First-principles data

* loss of one Br atom from adsorbed MoOBr3 to the Mo(110) surface, leaving MoOBr2* and Br*, at a carbon precoverage of 8.9 atoms per nm², 1.12 nm² cell: rev-vdW-DF2 (remark: this method puts whole depositions too far uphill; the surface itself rearranges; an adsorbed state may be short-lived; the layer rearranges into a higher form than its reference, and a lower one may exist; the layer rearranges into a lower form than its reference; the layer has a lower arrangement that the search missed; may include a further rebuilding of the surface) reaction energy (each species adsorbed separately) -1.14 eV
* a-Al2O3 (7.2 OH/nm²), surface Al atom (bonded to 5 O, and to N of the adsorbate; 1.9 Å below the adsorbate-free surface's top heavy atom) beside intact adsorbed imidazole, coverage 0.90 per nm²: r2SCAN+rVV10 (remark: one small patch, and a learned potential made the glass; the surface is metastable, as it has a lower form) shortest bond length Al-O 1.83 Å, longest bond length Al-O 2.16 Å, bond length Al-N (to the adsorbate) 2.00 Å
* zinc-blende GaAs in F-43m, F on As's site, charge +1, spin 1/2, about Cs symmetry: HSE06 (remark: this charge is never the stable one) net spin on all the As atoms 0.28 electrons, net spin on all the F atoms 0.08 electrons, net spin on all the Ga atoms 0.64 electrons
* neutral In atom interacting with a neutral I atom in vacuum, lowest electronic state found, spin-unrestricted: scalar-relativistic r2SCAN net number of unpaired spins (0.8 Å apart) 2, net number of unpaired spins (0.9 Å apart) 0.00, net number of unpaired spins (1 Å apart) 0.00, net number of unpaired spins (1.1 Å apart) 0.00, net number of unpaired spins (1.2 Å apart) 0.00, net number of unpaired spins (1.3 Å apart) 0.00
* reaction WCp2* → W(cyclo[CCHCHCHCH])(Cp)* + H* on W(110): RPBE//rev-vdW-DF2 activation barrier from the adsorbed reactant 0.43 eV
* the reaction CH3N* → CH2N* + H* on Al-terminated RuAl(100): r2SCAN+rVV10//rev-vdW-DF2 (remark: the same calculation in rev-vdW-DF2 missed its lab check) activation barrier from the adsorbed reactant 0.72 eV
* SiO2/Si(001) stack, O dangling bond (backed by one Si) with F in place of the O (charge 0; 3.9 Å into the amorphous SiO2 from the interface; nearest its centre are F at 0.0 Å, Si at 1.6 Å and O at 2.6 Å) in a stack: PBEsol on HSE06 geometries (remark: atoms' shifts narrowly missed their lab check; one small model of the interface) initial-state O 1s binding-energy shift caused by the defect (one atom 3.6 Å from the defect's centre) -0.06 eV, initial-state Si 2p binding-energy shift caused by the defect (one atom 3.6 Å from the defect's centre) 0.13 eV, initial-state O 1s binding-energy shift caused by the defect (one atom 3.8 Å from the defect's centre) 0.09 eV, initial-state Si 2p binding-energy shift caused by the defect (one atom 3.8 Å from the defect's centre, the lower in value of 2 sorts there) -0.05 eV, initial-state Si 2p binding-energy shift caused by the defect (one atom 3.8 Å from the defect's centre, the higher in value of 2 sorts there) 0.12 eV, initial-state Si 2p binding-energy shift caused by the defect (one atom 3.9 Å from the defect's centre) -0.02 eV
* BN (boron nitride) in F-43m, O on the N site, charge 0, spin 1/2, about Td symmetry, nucleus: B with 4 N at 1.56 to 1.57 Å, 2.56 Å from the atom with the most spin, mean of 12 alike: HSE06 (remark: this charge is never the stable one; may not be the lowest state of this charge; not fully relaxed; the cell is far too small for this state; in a test radical the isotropic part was over 25% off the all-electron value) principal ¹¹B hyperfine value (smallest in size) -0.11 MHz, principal ¹¹B hyperfine value (middle in size) -0.34 MHz, principal ¹¹B hyperfine value (largest in size) 1.52 MHz, core-polarization part of the isotropic ¹¹B hyperfine coupling -0.67 MHz